DFT-PBEsol run on WMoGeSi3 in #38, -0.5% biaxial strain parallel to (100) (remark: doubtful) finished: near-Fermi-level density of states (DOS, window half-width ≈ 0.2 eV) = 0.099 states/eV per atom
DFT-PBE run on CdO in #225, at the lattice parameters of CaO (remark: doubtful) finished: near-Fermi-level density of states (DOS, window half-width ≈ 0.2 eV) = 0.050 states/eV per atom
LAK run on Zr2V3W4Mo in #35, ε_[010] = +1%, uniaxial finished: near-Fermi-level density of states (DOS, window half-width ≈ 0.2 eV) = 0.905 states/eV per atom
SCAN run on GaNbSe2Te2 in #187 finished: near-Fermi-level density of states (DOS, window half-width ≈ 0.2 eV) = 1.092 states/eV per atom